At the r2SCAN+rVV10 level, Ni2Zn3Ge [Fd-3m, no. 227] shows a G of 57 GPa and a Young's modulus of 152 GPa. At the r²SCAN level, Pr5Si4 [P41212, no. 92] shows a density of 5.56 g cm⁻³, a decomposition energy (negative if stable) of -1 meV atom⁻¹ and a N(E_F) of 0.69 per eV per atom. In the lab, it shows a density of 5.829 g/cm³ (X-ray). At the HSE level, Ca23Hf4TaO32 [Cmmm, no. 65] shows a calculated bandgap of 1.79 eV. According to r²SCAN, ThCu6Si2 [P4/mmm, no. 123] has a formation energy per atom of -0.29 eV per atom.